Q: What does GGA-PBEsol give for V(Se)⁰ (site 1 of 2) in ZnCdSeTe (space group I2_12_12_1, #24) (32-atom simulation cell)?
A: The calculated widest gap near the Fermi level is 1.048 eV and the calculated gap between filled and empty levels is 1.048 eV.

Task: estimate the sX-LDA result for Ni(Al) in rhombohedral lanthanum aluminum oxide (doped with 25% nickel).
Answer: calculated widest gap near the Fermi level 3.991 eV, net spin moment of the cell 1 μB and largest spin moment on one atom 1.630 μB
In the lab, undoped LaAlO3 (perovskite, R-3c) shows a band gap of 5.6 eV.

Q: What does HSE give for V(Sr)⁰ in TaSr3NaO6 (space group R-3c, #167) (44-atom simulation cell)?
A: The calculated widest gap near the Fermi level is 3.960 eV, the calculated gap between filled and empty levels is 0.947 eV, the net spin moment of the cell is 2 μB and the largest spin moment on one atom is 0.671 μB.

Q: What does HSE give for a neutral O vacancy (site 1 of 3) in NiSiO3 (space group C2/c) (40-atom cell) (remark: doubtful: the run may have ended in a false, metastable or unconverged electronic or spin state)?
A: The calculated widest gap near the Fermi level is 2.786 eV, the calculated gap between filled and empty levels is 2.786 eV and the net spin moment of the cell is 14 μB.

Q: What does HSE give for a neutral As-on-P antisite (site 6 of 6) in GaAl6P6As (space group R3m) (42-atom cell)?
A: The calculated widest gap near the Fermi level is 2.042 eV and the calculated gap between filled and empty levels is 2.042 eV.

Task: estimate the HSE06+D3(BJ) result for Hf(Mo) in 2H-molybdenum(IV) selenide (space group P6_3/mmc, #194) (sublattice concentration 1/8).
Answer: calculated widest gap near the Fermi level 0.809 eV and calculated gap between filled and empty levels 0.000 eV
When undoped MoSe2 (2H, P63/mmc) is measured, the band gap is 1.1 eV (bulk, indirect).

Task: estimate the HSE result for S(F) (4-fold site) in Tl5F3Br2 (space group C2/m, #12) (sublattice concentration 1/9).
Answer: calculated widest gap near the Fermi level 1.093 eV and calculated gap between filled and empty levels 0.410 eV

Task: estimate the GAM result for YSc4In3N8 (space group Pm).
Answer: calculated widest gap near the Fermi level 1.118 eV and calculated gap between filled and empty levels 1.118 eV

Q: What does HSE give for KTlS3 (space group Cc)?
A: The calculated widest gap near the Fermi level is 1.660 eV and the calculated gap between filled and empty levels is 1.660 eV.

Task: estimate the HSE result for C substituting for N in AcZn2PN4 (space group I-42m) (1 in 16) (remark: doubtful: a hybrid seldom loses a moment, so this one has probably kept a false state from its start).
Answer: calculated widest gap near the Fermi level 1.987 eV, calculated gap between filled and empty levels 0.000 eV, net spin moment of the cell 0.000 μB and largest spin moment on one atom 0.000 μB

Task: estimate the r2SCAN0 result for Al(i)⁰ in Al2Ga6NP7 (space group Cm, #8) (48-atom simulation cell).
Answer: calculated widest gap near the Fermi level 0.430 eV, calculated gap between filled and empty levels 0.000 eV, net spin moment of the cell 1 μB and largest spin moment on one atom 0.099 μB

Task: estimate the HSE result for V(S)⁰ (4-fold site) in CdNaSbS3 (space group C2/c, #15) (24-atom simulation cell).
Answer: calculated widest gap near the Fermi level 1.673 eV and calculated gap between filled and empty levels 1.673 eV